DFT results

Task: estimate the PET-MAD-S 1.6 (machine-learned potential) result for PtAgF6 [R-3].
Answer: bulk modulus 33 GPa

Task: estimate the DFT-r2SCAN result for MoTiGe [Pnma] (at 5 GPa).
Answer: volume 15.4 Å³ per atom

Task: estimate the DFT-HSE06 result for Na3VTe4 [I-43m].
Answer: volume 30.9 Å³ per atom

Task: estimate the DFT-PBEsol result for RbAlBiH [P3m1].
Answer: lowest optical phonon at the zone centre (negative if imaginary) 67.08 cm⁻¹

Q: What does DFT-r2SCAN give for ordered BaMnRhAs1.5P0.5 [C2]?
A: The computed band gap is 0.00 eV.

Task: estimate the DFT-r2SCAN result for B2PSb [R3m].
Answer: elastic constant C33 327.4 GPa, elastic constant C44 104.5 GPa, Poisson's ratio (Hill average) 0.154, Vickers hardness (empirical estimate) 17.36 GPa, longitudinal speed of sound in a polycrystal 7.592 km/s and transverse speed of sound in a polycrystal 4.855 km/s

Q: What does MACE-MPA-0 (machine-learned potential) give for HfZrC2 [P3m1]?
A: The formation energy is -0.86 eV per atom.

Q: What does optB88-vdW give for WLa2O6 [Pmn21] (-1.5% biaxial strain in the (001) plane)?
A: The hole mass (harmonic mean over directions) is 2.825 m_e, the energy relative to the unstrained cell is 4.403 meV/atom and the mean in-plane stress, positive in tension is -3.111 GPa.